Simulation summary

According to harmonic transition-state theory on RPBE//rev-vdW-DF2, Rh(hfac)(CO)2* → Rh(CF3C(O)CC(CF3)O)(CO)2* + H* on Rh(211) at 5.6 NH per nm² precoverage (1.78 nm² cell, hfac: hexafluoroacetylacetonate) (remark: may be too fast, as any rise to the separated fragments isn't counted; the reactant is unbound in this method, so this means little) has a log10 k_fwd (s⁻¹) at 200 °C of 0.2, a log10 k_fwd (s⁻¹) at 300 °C of 2.4 and a log10 k_fwd (s⁻¹) at 400 °C of 4.0.
According to harmonic transition-state theory on rev-vdW-DF2, CH3CH2OH* → CH3CHOH* + H* on Ru(0001) precovered with 2.9 PF3/nm² (1.02 nm² of surface per periodic cell) (remark: this method missed its lab check on clean surfaces' barriers) has a log10 k_fwd (s⁻¹) at 200 °C of 6.8, a log10 k_fwd (s⁻¹) at 300 °C of 7.8, a log10 k_fwd (s⁻¹) at 400 °C of 8.5 and a log10 of the reverse rate constant in s⁻¹ at 300 °C, per site at unit coverages of 6.2.
According to harmonic transition-state theory on RPBE//rev-vdW-DF2, the reaction HCHO* → CH2* + O* on Mo(110) precovered with 2.3 acac per nm² (1.75 nm² cell, acac: acetylacetonate) (remark: the layer has a lower arrangement that the search missed) has a log10 k_fwd (s⁻¹) at 200 °C of 7.7, a log10 k_fwd (s⁻¹) at 300 °C of 8.7 and a log10 k_fwd (s⁻¹) at 400 °C of 9.4.
At the harmonic transition-state theory on optB88-vdW//rev-vdW-DF2 level, the reaction AlCpCl* → AlCl* + (Cp)* on Al/Cu-terminated θ-CuAl2(101) (remark: the same calculation in rev-vdW-DF2 missed its lab check on barriers) shows a log10 k_fwd (s⁻¹) at 200 °C of 8.4, a log10 k_fwd (s⁻¹) at 300 °C of 9.1, a log10 k_fwd (s⁻¹) at 400 °C of 9.6 and a log10 of the reverse rate constant in s⁻¹ at 300 °C, per site at unit coverages of 10.6.